First-principles data

We ran r²SCAN+rVV10 on the reaction Mn(EtCp)2 → Mn(EtCp)* + EtCp* (Mn(EtCp)2 = bis(ethylcyclopentadienyl)manganese) on bare TiN(100) (1.16 nm² cell) (remark: a structure isn't fully relaxed; crowded by its periodic images) and found that its Mn-C interatomic distance at the TS geometry (min. of 5 bonds broken in the reaction) is 2.56 Å, its longest manganese–carbon distance in the transition state among the 5 such bonds broken in the reaction is 4.61 Å and its lower limit on the imaginary-mode wavenumber at the TS is 61 cm-1.